DFT results

r2SCAN with semicore states run on amorphous InGaZnO4 of low density (5.53 g/cm³), O atom (bonded to 2 Ga and 1 Zn at 1.87 to 1.94 Å), defect-free, quenched sample 4 (remark: such values missed their lab check; a learned potential made the glass) finished: C_Q (e²qQ/h) of ¹⁷O = 5.40 MHz